First-principles data

Compound & Symmetry & System & Theory & Highest spin moment of any atom [μ_B] & Strain energy per atom [meV per atom] & Uniaxial stress σ (positive in tension) [GPa] \\
\hline
rhombohedral VTi$_{3}$O$_{6}$ & R3, #146 & +1.5% uniaxial strain along [11-20] & GGA-PBEsol & 1.591 & 1.392 & 3.192 \\